Compound  Space group  Method  Remark  Formation energy per atom [eV/atom]
BaPd2Ga  Pmmn  PBEsol  -  -0.7
MgZrIrAl  F-43m  rSCAN  -  -0.7
CsHAs₂MoO₉  P2₁/c  r2SCAN  -  -1.6
Hf3PdO  Cmcm  PBEsol  -  -1.4
Sr₂MgHgAs₄  I-4m2  PBEsol  -  -0.7
CrAs₃Se₆S₂  C2/m  mBEEF  doubtful: it includes the strain energy of another functional's geometry  -0.1
SnHfSe4  P-42c  PBEsol  -  -0.5
Co3Ir3Al5Ge  Cmm2  r2SCAN  -  -0.7
BaPbSnBiO6  F-43m  r2SCAN  -  -1.8
CrNi₆As  P4/mmm  MACE-MPA-0 (machine-learned potential)  -  -0.1
Sn₂Ge₃C  P3m1  r2SCAN  -  0.4
yttrium titanium tantalate  P4₂nm  r2SCAN  -  -3.4
Pt₂Ni  P-3m1  r2SCAN+rVV10  -  -0.1
Sr₄SbAsBr₂  I-4m2  SOGGA  -  -1.5
TiMoCN  P4/mmm  optB88-vdW  -  -0.9
MnRu₅Ga₄  P4/mmm  PBEsol  -  -0.3